Crystal  Space group  Case  Method  Remark  Result  lab value
Pt2Si  #225  -  vdW-DF3-opt1  -  E_form -0.68 eV/atom  Pt2Si (I4/mmm): formation enthalpy = -213.4 kJ/mol
ZrPbO4  #109  -  PBEsol  -  atomic volume 13.4 A^3/atom  -
Sn7C  #8  -  r2SCAN  without LO-TO splitting  highest Γ-point phonon frequency 488 cm^-1  -
SrMgScPt2  #119  at the lattice parameters of SrMgTiPt2  r2SCAN  -  lowest zone-center optical phonon frequency (negative if imaginary) 93.71 cm^-1  -
Pd2CuSn4  #166  -  HSE12  -  density of states N(E) averaged over approximately EF ± 0.2 eV 0.274 states/eV per atom  -
Ag2TlInI4  P2/m  on the lattice of Na2TlInI4  r2SCAN  -  mean distance to the closest neighbouring atom 3.285 Å; mean distance between the silver site and the 6 closest atoms 3.187 Å  -
Ti2NbAlC2  P3m1  -  rMS-RPBEl  -  theoretical band gap Eg 0.00 eV  -
Cd6SeSTe4  #5  -  HSE06  -  ρ 6.213 g/cm³; mean distance to the closest neighbouring atom 2.740 Å; lattice constant a 21.67 Å; cell length b 4.531 Å; c-axis length 7.521 Å; cell angle beta (conventional cell) 110.3 °  -
YMn2Ge2  #139  -  PET-OMat-S (machine-learned potential)  without LO-TO splitting  highest Γ-point phonon frequency 284 cm^-1  -
Sr2ScSbO6  #148  -  r2SCAN+D3(BJ)-ATM  -  electron effective mass m* 0.63 mₑ  -
MnTiF6  #225  [111] axis strained uniaxially by +2%  r2SCAN  -  atomic volume 15.6 A^3/atom  -
CaCoCu2O4  #123  -  r2SCAN  -  density of states N(E) averaged over approximately EF ± 0.2 eV 0.263 states/eV per atom; spin polarization around the Fermi energy 48.72 %; highest spin moment of any atom 2.267 Bohr magnetons  -
SnSiGe5C  #8  -  HSE06  doubtful: it includes the strain energy of another functional's geometry  mixing energy relative to SnSi6C and SnGe6C in the Cm structure 15.97 meV/atom  -
LiPd2Sn  Fm-3m  -  HISS+SOC  -  theoretical band gap Eg 0.00 eV  -
PdGeTe  #31  -  r2SCAN  -  E_form -0.29 eV/atom  -
Bi2S2Se  #71  -  optB86b-vdW  doubtful: it includes the strain energy of another functional's geometry  E_form -0.38 eV/atom  -